Computed values

Li on Zr's site in monoclinic ZrO2 (space group P21/c) (net spin 1 μB at charge 0 and 0 μB at charge -1) was studied in r²SCAN (remark: the host also self-traps holes; from an extrapolated curve; such barriers missed their lab check, and real ones can be far lower), where its classical h⁺ capture barrier (CCD curve crossing, q_initial = -1) equals 0.02 eV and its Marcus hole-capture barrier, q = -1 equals 0.04 eV.
S replacing O (SO) in InGaZnO4 (IGZO) (space group P2/m, No. 10) (cations ordered, O site, first shell of 1 Ga + 3 In with mean distance 2.15 Å, m_tot = 1 μB at q = +1 and 0 μB at q = 0, metastable (not lowest-energy) state at q = +1) was studied in DD-r2SCAN (remark: one charge is never the lowest (negative U); the carrier changes its orbital on the way; such barriers missed their lab check, and real ones can be far lower), where its classical barrier for electron capture at charge state +1 (configuration-coordinate diagram) equals 0.62 eV, its Marcus activation energy for electron capture by the defect in charge state +1 equals 1.22 eV and its Marcus hole-capture barrier, q = 0 equals 0.00 eV.
A La vacancy (VLa) in A-type lanthana (M_tot = 1 μ_B at q = -2, M_tot = 0 μ_B at q = -3) was studied in r²SCAN (remark: one charge is never the lowest (negative U); the host also self-traps holes; from an extrapolated curve; such barriers missed their lab check, and real ones can be far lower), where its classical h⁺ capture barrier (CCD curve crossing, q_initial = -3) equals 0.04 eV and its Marcus hole-capture barrier, q = -3 equals 0.09 eV.
Within HISS, the B interstitial (B(i)) in 4H-silicon carbide (overall spin moment 0 μB when the defect charge is +1, 1 μB when it is 0, metastable arrangement when it is +1) (remark: one charge is never the lowest (negative U); such barriers missed their lab check, and real ones can be far lower) is found to have a classical barrier for electron capture at charge state +1 (configuration-coordinate diagram) of 0.70 eV, a Marcus activation energy for electron capture by the defect in charge state +1 of 0.40 eV, a classical h⁺ capture barrier (CCD curve crossing, q_initial = 0) of 1.25 eV and a Marcus hole-capture barrier, q = 0 of 1.52 eV.
A complex of P replacing Si and an O vacancy (PSi–VO) in alpha-quartz silicon dioxide (overall spin moment 0 μB when the defect charge is +3, 1 μB when it is +2, metastable arrangement when it is +2) was studied in HSE (remark: it has rearranged away from the named sites; the pair isn't bound at some charges; an unsure charge correction; the carrier changes its orbital on the way; such barriers missed their lab check, and real ones can be far lower), where its classical h⁺ capture barrier (CCD curve crossing, q_initial = +2) equals 0.27 eV and its Marcus hole-capture barrier, q = +2 equals 0.10 eV.
Within DD-r2SCAN, a complex of Sn replacing Hf and an O vacancy (SnHf–VO) in monoclinic hafnia (space group P2_1/c, No. 14) (O site in a shell of 3 Hf, mean radius 2.08 Å, charge states +1 and 0 with net moments of 1 μB and 0 μB respectively) (remark: one charge is never the lowest (negative U); the host also self-traps holes; such barriers missed their lab check, and real ones can be far lower) is found to have a classical h⁺ capture barrier (CCD curve crossing, q_initial = 0) of 0.84 eV and a Marcus hole-capture barrier, q = 0 of 0.61 eV.
Within DD-r2SCAN, a P vacancy (VP) in InP (indium(III) phosphide) (M_tot = 0 μ_B at q = +1, M_tot = 1 μ_B at q = 0) (remark: one charge is never the lowest (negative U); such barriers missed their lab check, and real ones can be far lower) is found to have a classical barrier for electron capture at charge state +1 (configuration-coordinate diagram) of 0.02 eV, a Marcus activation energy for electron capture by the defect in charge state +1 of 0.01 eV and a Marcus hole-capture barrier, q = 0 of 0.36 eV.
The N interstitial (N(i)) in β-gallium(III) oxide (overall spin moment 1 μB when the defect charge is 0, 0 μB when it is -1, metastable arrangement when it is -1) was studied in r²SCAN (remark: a lower electronic state was found; such barriers missed their lab check, and real ones can be far lower), where its classical barrier for electron capture at charge state 0 (configuration-coordinate diagram) equals 0.28 eV and its Marcus activation energy for electron capture by the defect in charge state 0 equals 0.25 eV.
Within r²SCAN, a substitutional Ni dopant (NiGe) in Ge (germanium) (M_tot = 1 μ_B at q = -1, M_tot = 2 μ_B at q = -2) (remark: the spin is unsure; such barriers missed their lab check, and real ones can be far lower) is found to have a classical barrier for electron capture at charge state -1 (configuration-coordinate diagram) of 0.01 eV and a Marcus activation energy for electron capture by the defect in charge state -1 of 0.01 eV.
Within r²SCAN, Ta replacing Si (TaSi) in beta-silicon nitride (space group P6_3/m, No. 176) (M_tot = 1 μ_B at q = 0, M_tot = 0 μ_B at q = -1) (remark: the spin is unsure; a lower electronic state was found; from an extrapolated curve; such barriers missed their lab check, and real ones can be far lower) is found to have a classical h⁺ capture barrier (CCD curve crossing, q_initial = -1) of 1.23 eV.
Within r²SCAN, a N antisite on the Ga site (NGa) in GaN (gallium(III) nitride) (overall spin moment 0 μB when the defect charge is 0, 1 μB when it is -1, metastable arrangement when it is 0) (remark: from an extrapolated curve; such barriers missed their lab check, and real ones can be far lower) is found to have a classical h⁺ capture barrier (CCD curve crossing, q_initial = -1) of 0.45 eV.
Be on Si's site in diamond cubic Si (space group Fd-3m) (net spin 1 μB at charge -1 and 0 μB at charge -2) was studied in DD-r2SCAN (remark: such barriers missed their lab check, and real ones can be far lower), where its classical barrier for electron capture at charge state -1 (configuration-coordinate diagram) equals 0.37 eV.